crystal	symmetry	case	theory	remark	result
gaseous ZnEt(NHMe)	-	name: ethyl(methylamido)zinc	G0W0@ωB97X-D3(BJ)//ωB97X-D3(BJ)	-	ionization energy of occupied level 1, counted from the highest, degenerate levels grouped 8.2 eV
MgZnO2 in space group Pmc2₁ with 3.12% Mo substitution on the Zn sublattice, 6.6×10²⁰ cm⁻³	-	ordered alloy, periodic array of neutral dopants, at the undoped r2SCAN lattice, site symmetry 1, no spin-orbit coupling	LAK on r2SCAN geometries	not checked against measurements; another form is close in energy, and other methods may prefer it	average energy above EV of the second-lowest majority-spin Mo d-derived level in the CB 4.91 eV; onset of the second-lowest majority-spin Mo d-derived conduction-band level above the VBM 4.59 eV; E_top(second-lowest Mo d level, majority spin, in CB) − E_VBM 5.23 eV; molybdenum (Mo) d level filling, second-lowest majority-spin level in the conduction band 0.0 %; Mo projection of the second-lowest majority-spin Mo d-like band in the CB 36 %
gaseous TaHF4	-	name: tetrafluorohydridotantalum	G0W0@ωB97X-D3(BJ)//ωB97X-D3(BJ)	not checked against measurements	ionization energy of occupied level 1, counted from the highest, degenerate levels grouped 12.9 eV; ionization energy of occupied level 2, counted from the highest, degenerate levels grouped 15.4 eV; ionization energy of occupied level 3, counted from the highest, degenerate levels grouped 15.7 eV; ionization energy of occupied level 4, counted from the highest, degenerate levels grouped 15.8 eV; ionization energy of occupied level 5, counted from the highest, degenerate levels grouped 16.2 eV; ionization energy of occupied level 6, counted from the highest, degenerate levels grouped 16.8 eV
tetragonal (P42/nmc) HfO2 co-doped with Al on 6.25% and Gd on 6.25% of the cation sites, with compensating vacancies on 3.12% of the O sites	-	relaxed lattice parameters and positions (zero stress), one Hf28Al2Gd2O62 SQS, no configurational averaging	r2SCAN+rVV10	the tetragonal cell is distorted, and is tetragonal only on average	volumetric mass density 9.942 g cm⁻³; effective polar phonon frequency 265 cm⁻¹
reaction Al(N(CH3)2)3* + Ni(tmeda)Cl2* → Al(N(CH3)2)3Cl* + Ni(tmeda)Cl* on Al-terminated NiAl(100)	-	tmeda: tetramethylethylenediamine	RPBE//rev-vdW-DF2	this method puts whole depositions too far uphill	surface reaction energy ΔE, each adsorbate in its own cell 0.15 eV
amorphous gallium-zinc oxide (2:1 Ga:Zn)	-	O atom (bonded to 3 Ga; 2.63 Å from the defect) at an O vacancy holding two H (charge 0; as two H on metals; the missing O was bonded to 2 Ga and 1 Zn; nearest metals Ga at 1.7 Å, Zn at 1.8 Å, Ga at 2.1 Å, Ga at 3.0 Å and Ga at 3.3 Å)	r²SCAN	such values missed their lab check; a learned potential made the glass	¹⁷O C_Q 5.36 MHz; asymmetry parameter η of the electric field gradient tensor 0.43
bimolecular oxidative-addition reaction between Mo(CH2CHCHCH2)2(g) and SiH2Cl2(g) producing Mo(CH2CHCHCH2)2(SiH2Cl)Cl(g)	-	-	ωB97X-D3(BJ)	-	Δ‡S at 298 K and 1 bar (triplet path, vs. separated reactants) -189.5 J/(mol K); ZPE correction to ΔH‡ (triplet surface, relative to separated reactants) 7.3 kJ/mol
Ga on Si's site near the interface of SiO2 on the polar faces of Al0.25Ga0.75N	-	3.7 Å into the amorphous SiO2 from interface 1, the metal face, (0001), of Al0.25Ga0.75N against SiO2, at a site bonded to 4 O, Fermi level at the VBM of Al0.25Ga0.75N, against α-Ga and Si	HSE	one site in one model; a hybrid's energy for a metal is a doubtful reference; not checked against measurements	formation energy of the defect with charge q = -1 5.83 eV
gas-phase formation of Ru(CH3)Cl(CO)3 and Al(CH3)2Cl from RuCl2(CO)3 and Al(CH3)3 via ligand exchange	-	-	ωB97X-D3(BJ)	-	length of the reacting Ru–Cl bond in the first reactant 2.31 angstrom; Ru-Cl Mayer BO (reacting bond, reactant 1) 0.95; Hirshfeld charge q_Ru in reactant 1 0.39 e; second reactant's reacting Al–C bond length 1.96 angstrom; Mayer bond index for the Al-C bond that reacts in the second reactant 1.05; Hirshfeld charge on Al in the second reactant 0.59 e
reaction Hf(N(CH3)2)2Cp(NH)* → Hf(N(CH3)2)Cp(NH)* + N(CH3)2* on Hf/N-terminated HfN(100)	-	-	rev-vdW-DF2	-	stretched Hf-N bond length in the TS geometry (bond breaking) 3.62 angstrom; magnitude of the imaginary frequency at the transition state in the rigid-slab approximation 99 cm⁻¹; net charge on the adsorbate at the saddle point (Bader partitioning) -1.21 e; ZPE correction to the forward barrier -0.07 eV
surface Al(CH3)2Cl splitting into Al(CH3)Cl and CH3, all adsorbed, on Al-terminated θ-CuAl2(001) precovered with 2.2 hfac per nm²	-	1.83 nm² cell, hfac: hexafluoroacetylacetonate	harmonic transition-state theory on rev-vdW-DF2	this method missed its lab check on clean surfaces' barriers; the layer rearranges into a lower form than its reference; the layer has a lower arrangement that the search missed; counts from the reactant's rearranged layer; the top may be too high, as its layer is in a higher form than the reactant's; the search may have missed a lower arrangement of the layer; may be too fast, as any rise to the separated fragments isn't counted	log10 kf(200 °C) in s⁻¹ 6.3; log10 kf(300 °C) in s⁻¹ 7.4; log10 kf(400 °C) in s⁻¹ 8.1
HfO2	Pca21	Er on Hf's site	DD-RSH-CAM	this method missed its lab check; 4f levels left out	(+/-) CTL above the VBM 1.45 eV; (+/-) CTL below the CBM 5.67 eV
amorphous In-Ga-Zn oxide (In:Ga:Zn = 3:1:1)	-	In atom (bonded to 7 O; to 6 O without the defect; 3.92 Å from the defect) at an O vacancy holding two H (charge +2; as one H on metal and a hydroxyl; the missing O was bonded to 1 In and 2 Ga; nearest metals Ga at 1.9 Å, Ga at 2.2 Å, In at 2.8 Å, In at 3.4 Å and In at 3.5 Å)	HSE06 on r2SCAN geometries	such values missed their lab check, which had only other elements; a learned potential made the glass	¹¹⁵In quadrupolar coupling constant C_Q -249 MHz
In2O3 (amorphous)	-	O atom (bonded to 4 In; 3.16 Å from the defect) at interstitial H (charge -1; as H on metal; nearest metals In at 1.7 Å, In at 3.1 Å, In at 3.1 Å, In at 3.2 Å and In at 3.5 Å)	LAK on r2SCAN geometries	such values missed their lab check; a learned potential made the glass; usually not the lowest form at this charge; includes a lasting rearrangement of the glass	¹⁷O C_Q -2.15 MHz
alpha-Al2O3	R-3c	Ru on Al's site, charge -2, spin 1/2, about C1 symmetry, nucleus: O with 3 Al at 1.77 to 1.90 Å and 1 Ru at 2.10 Å, 2.1 Å from the atom with the most spin	PBEsol on HSE06 geometries	this charge is never the stable one	isotropic ¹⁷O hyperfine constant A_iso -0.80 MHz; electron–nuclear dipolar coupling constant T for ¹⁷O (A∥ = A_iso + 2T) -1.22 MHz; oxygen-17 quadrupole coupling constant (QCC) 2.22 MHz; N↑ − N↓ in the atom's Voronoi cell 0.007 electrons
Sn substituting for Ru at the Σ5 (310)[001] symmetric tilt grain boundary in CsCl-type RuAl	-	one solute atom per 0.84 nm²	RPBE	not checked against measurements	segregation energy at the most stable site, relative to a substitutional site in bulk RuAl (negative = favorable segregation) -0.94 eV
amorphous Al2O3 on amorphous InGaZnO4	-	O vacancy with added S (charge 0; 2.6 Å into the amorphous InGaZnO4 from the interface; nearest its centre are S at 0.0 Å, Ga at 2.2 Å and Zn at 2.3 Å) in a stack	PBEsol on HSE06 geometries	atoms' shifts narrowly missed their lab check; one small model of the interface	defect-induced O 1s BE shift in the initial-state approximation (one atom, 2.9 Å from the defect center) 0.24 eV; initial-state ΔBE(O 1s) due to the defect (single atom, lower ΔBE of 2 site types 3.0 Å from defect center) -0.07 eV; defect-induced O 1s BE shift without final-state effects (one atom 3.0 Å from the defect center, higher signed value of the 2 site types there) 0.01 eV; defect-induced Zn 2p BE shift in the initial-state approximation (one atom, 3.1 Å from the defect center) 0.02 eV; defect-induced O 1s BE shift in the initial-state approximation (one atom, 3.1 Å from the defect center) 0.00 eV; defect-induced initial-state O 1s binding-energy shift averaged over 2 atoms 3.2 Å from the defect center 0.03 eV
amorphous In-Ga-Zn oxide (In:Ga:Zn = 4:1:1)	-	O atom (bonded to 4 In; to 3 In and 1 Zn without the defect; 2.35 Å from the defect) at an O vacancy with one H 2.6 Å away (charge -1; as H on metal; the missing O was bonded to 3 In and 1 Zn; the metals nearest to the vacant site are Ga at 1.7 Å, In at 1.7 Å, In at 2.5 Å, In at 2.9 Å and Zn at 3.2 Å)	r²SCAN	such values missed their lab check; a learned potential made the glass; metals trap two of the electrons, and in HSE06 such forms are almost never as stable as charge +1	¹⁷O C_Q -2.21 MHz; asymmetry parameter η of the electric field gradient tensor 0.61
(110)-oriented silicon in which every top surface atom carries one H atom	-	etch step (*Si)(*SiH)2SiH + Cl2(g) → (*SiH)2SiHCl + *SiCl (Cl2 breaking the Si-Si back bond), 1.25 nm² surface cell	r2SCAN+rVV10	-	dipole moment change Δμz per cell (z pointing out of the surface, after minus before the step, any volatile product removed) -0.24 e Å
a single Pt adatom at an A step (with a square microfacet) of Ti(0001)	-	-	GGA-PBEsol	the same calculation in r2SCAN+rVV10 missed its lab check on barriers; the program warned about an electronic state	Ea for step descent by hopping (initial state at the upper step edge) 1.453 eV; ΔEES for the hopping mechanism, ETS(descent) − ETS(terrace) 1.257 eV; additional step-edge barrier for exchange descent, taken as descent saddle energy minus terrace saddle energy 0.244 eV
HBr-induced splitting of Zn(OH)(H2O)2-SeH (ZnSe model cluster) at its Zn–Se bond under aqueous conditions	-	with 3 additional explicit waters, etchant as a preformed complex at 1 M, direct adduct-free alternative to the lowest pathway located	r2SCAN-D4/SMD//B3LYP-D4	this method missed its lab check; the metal has fewer neighbors than in many solids, so may react far more easily than its film; the metal may hold too few waters; ωB97M-V's barriers on metals are below measured ones	overall free-energy barrier ΔG‡ (25 °C, largest climb from the reactants or any earlier minimum) 58.1 kJ/mol
HCOOH* → COOH* + H* on Ir(111) precovered with 7.8 Cl/nm²	-	surface cell area 1.03 nm²	RPBE//rev-vdW-DF2	the layer rearranges into a higher form than its reference, and a lower one may exist; the search may have missed a lower arrangement of the layer; it binds differently on the clean surface	transition-state energy relative to that on the clean surface, both referenced to the gas phase 0.72 eV
zinc-blende GaAs	-	sulfur-on-arsenic substitution next to gallium on the arsenic site, charge +1, spin 1, about Cs symmetry, nucleus: As with 4 Ga at 2.45 to 2.49 Å, 3.94 Å from the atom with the most spin, mean of 2 alike	HSE	the ground state is unsure	⁷⁵As NQCC -25.8 MHz; ηQ 0.51; N↑ − N↓ in the atom's Voronoi cell 0.068 electrons; net s-electron spin within the atom's projector augmented-wave sphere 0.002 electrons; p contribution to the site's PAW-sphere spin magnetisation 0.037 electrons; Nd↑ − Nd↓ in the atom's PAW sphere 0.001 electrons
NH3-aided attack of water that breaks the Ge–Ge bond of the Ge cluster model Ge(GeH3)3-GeH3 in the aqueous phase	-	direct reaction in 1 M etchant without forming an adduct, 3 extra explicit solvent waters	LC-ωPBE-D3(BJ)/SMD//B3LYP-D4	this method missed its lab check	free energy of the pre-reaction complex with respect to the isolated reactants at 25 °C 21.8 kJ/mol; free energy of the first TS referenced to the isolated reactants, Ge-O forming, Ge-Ge breaking, 2 H transferred, T = 25 °C 144.8 kJ/mol; ΔG of the intermediate vs. separated reactants (bond broken, new group bound to the center, 25 °C) 140.4 kJ/mol; TS2 free energy referenced to the free reactants (H-transfer step, T = 25 °C) 153.7 kJ/mol; relative free energy of the product complex (PC) at 25 °C, with the sum of the isolated reactants set to zero 55.5 kJ/mol
antiparallel bilayer of CdI2-type ZnBr2 on HfSe2 with AbC AcB stacking	-	stacking order: bottom → top, anions: uppercase, in-plane lattices: strained to match	HSE06 on r2SCAN+rVV10 geometries	not checked against measurements	VB edge position at Γ relative to E_vac on the upper side -5.993 eV; layer-resolved VBM weight (layer 1, numbered bottom to top) 100 %; layer-resolved VBM weight (layer 2, numbered bottom to top) 0.00 %; conduction band minimum at M relative to the top vacuum level -4.741 eV; CBM weight on layer 1 from the bottom 100 %; CBM weight on layer 2 from the bottom 0.00 %
CoSi	P2_13, no. 198	P bound to the Si vacancy	r²SCAN	not checked against measurements	log10 of the vacancy concentration per host atom required to trap 50% of the P at 100 °C -110.0; log10 of the vacancy concentration per host atom required to trap 50% of the P at 400 °C -61.0; log10 of the vacancy concentration per host atom required to trap 50% of the P at 800 °C -38.3
C on As's site with added H near the interface of Al2O3 on As-terminated In0.5Ga0.5As(001)	-	3.8 Å below the upper Al2O3/As-terminated In0.5Ga0.5As(001) interface (interface 1), in the In0.5Ga0.5As	r²SCAN	one site in one model; this method missed its lab check	C–H interatomic distance, q = 0 1.103 angstrom; harmonic C-H stretch frequency at charge 0 2927 cm⁻¹; C-H stretch wavenumber with anharmonic correction, charge 0 2780 cm⁻¹; harmonic C–D stretching frequency, charge state 0 2149 cm⁻¹; anharmonic C–D stretching-mode wavenumber (q = 0) 2070 cm⁻¹
MgZnO2 in space group Pmc2₁ doped to 1.3×10²¹ cm⁻³ with Hf on the Mg sublattice (6.25% of sites)	-	ordered alloy supercell, periodic charge-neutral doping, pristine r2SCAN lattice constants, SOC not included	LAK on r2SCAN geometries	not checked against measurements	doped-to-undoped band velocity ratio at the Fermi surface, corrected for supercell band folding 0.99; unfolded spectral weight at the Fermi level 91 %; Hf contribution to the band at the Fermi level 3.0 %; fraction of the band on the replaced host atom prior to doping, at the Fermi surface 0.6 %
beta-Si3N4	P63/m	Mg on Si's site next to Si on N's site, in its lowest form at each charge	HSE	not checked against measurements	relaxation volume in charge state +1 with the Fermi level at the valence band maximum 2.4 Å3; trace of the relaxation volume tensor for q = +1, EF at the CBM 4.7 Å3; gradient of formation energy against tensile biaxial strain, (001) plane, charge +1, p-type limit (EF at VBM) -183 meV/%; dE_f/dε for uniaxial stress ∥ [100] (ε > 0 in tension, q = +1, EF = E_VBM, min. over orientations) -107 meV/%; max. dE_f/dε over orientations (uniaxial stress ∥ [100], tensile ε > 0, q = +1, EF = E_VBM) 1 meV/%
amorphous In-Ga oxide (In:Ga = 1:1)	-	O atom (of a hydroxyl; neighbours Ga at 1.99 Å (which has 5 O), In at 2.29 Å (6 O); H at 0.971 Å; 0.97 Å from the defect) at interstitial H (charge -1; as a hydroxyl; nearest metals Ga at 2.4 Å, In at 2.5 Å, In at 2.6 Å, Ga at 3.1 Å and In at 3.2 Å)	r²SCAN	such values missed their lab check; a learned potential made the glass; metals trap two of the electrons, and in HSE06 such forms are almost never as stable as charge +1; includes a lasting rearrangement of the glass	¹⁷O C_Q -5.65 MHz; asymmetry parameter η of the electric field gradient tensor 0.46
zincite (ZnO)	-	magnesium-on-zinc substitution next to a lithium-on-zinc substitution, charge 0, spin 1/2, about Cs symmetry, nucleus: Mg with 4 O at 1.93 to 1.97 Å, part of the defect, 3.28 Å from the atom with the most spin	HSE	-	CQ(²⁵Mg) -3.48 MHz; ηQ 0.34; N↑ − N↓ in the atom's Voronoi cell -0.001 electrons
Ta2N	P-31m, no. 162	magnesium in an interstitial position	optB86b-vdW on r2SCAN geometries	not checked against measurements	Mg defect formation energy (reference: elemental bulk Mg) 7.85 eV